Calculated properties

| compound | symmetry | system | method | work function [eV] |
|---|---|---|---|---|
| Ni2GeSi | - | (100) film, about 9 Å thick, with V for the outermost Ge | PBE+rVV10L | 4.23 |
| Bi2O2S | I4/mmm | (100) surface, 5.7 Å film | DFT (PBE) | 4.25 |
| (010) orthorhombic RuNiSi2 surface | Pmn21 | 5.5-Å-thick slab | DFT-LDA | 4.96 |
| (111) L12 Pd3Fe surface | Pm-3m | 11.0-Å-thick slab | r2SCAN meta-GGA | 4.95 |